DFT results

With r2SCAN, we obtain for Mn₂FeRu (space group P4mm) a Fe atomic magnetic moment μ(Fe) of 3.00 μB and a Ru atomic magnetic moment μ(Ru) of 0.43 μB. With r2SCAN+rVV10, we obtain for Rb2PbMgCl6 (space group Fm-3m) an occupied Cl 3p band centre relative to the VBM of -1.74 eV. Calculations on NaSr₃RuO₆ (space group R3̄c) with r2SCAN yield an in-plane (ab) electron effective mass of 8.7 m0 and an electron mass parallel to the c-axis of 11 m0. With r2SCAN, we obtain for CaLa₂Pd₄As₄ (space group Pmmm) a volume-normalised absorption cross-section of a small spherical particle in water over 400–700 nm of 13 μm²/μm³ and a volume-normalised absorption cross-section of a small spherical particle in water over 700–1350 nm of 6.3 μm²/μm³. Calculations on RbNa₂NbBr₈ (space group P1̄) with r2SCAN+rVV10 yield a formation energy relative to the convex hull of 110 meV atom⁻¹, a cohesive energy of 3.16 eV/atom and a ρ_calc of 3.48 g cm⁻³. Calculations on C₄H₅N₃ (space group C2/c) with HSE06 yield a calculated band gap of 3.7 eV. With r2SCAN+U shifted to the HSE06 gap, we obtain for Mg₃Ni₃PdO₈ (space group R3̄m) an absorption threshold for vertical transitions at α = 1 μm⁻¹ of 3.83 eV, a calculated optical absorption onset relative to Eg of 0.56 eV, an absorption threshold for vertical transitions at α = 10 μm⁻¹ of 4.17 eV, an α_dir(589 nm) of 0.00 per μm and an ideal solar cell efficiency for a 0.5 μm thick absorber with direct absorption only of 0.3 %. Calculations on Nb₃Fe₈Pt (space group R3m) with r2SCAN yield a Fermi-level density of states g(EF) in the presence of SOC of 0.92 per eV per atom and a cohesive energy Ec including the spin-orbit interaction of 5.19 eV/atom.